1. Ca2Pb3O8 (space group R-3m): r²SCAN+rVV10 net magnetization 0.00 μB/atom